At the r2SCAN+rVV10 level, Cr(O2)F2 in C2/m shows a mean Bader charge (Cr) of 1.99 e, a mean Bader charge (O) of -0.32 e and a mean Bader charge (F) of -0.68 e. According to r2SCAN with HSE06 band edges, a Hf-on-Sn antisite (Hf_Sn) in HfSnSi2O7 in C2, no. 5 (growth conditions giving the lowest defect formation energy) (remark: further charges may be stable) has a formation energy with Fermi level at valence band top (charge +2) of -2.08 eV, a formation energy with Fermi level at valence band top (charge +1) of 0.97 eV and a formation energy with Fermi level at valence band top (charge 0) of 3.99 eV.